## PbCdSn₂S₄ (C2/m)
GGA-PBEsol results
mean separation ⟨d⟩ between sulfur and its 6 closest neighbors: 2.862 Å

## Pb8Sn2SeS5Te4 (Amm2)
r²SCAN results
mean separation ⟨d⟩ between sulfur and its 6 closest neighbors: 3.073 Å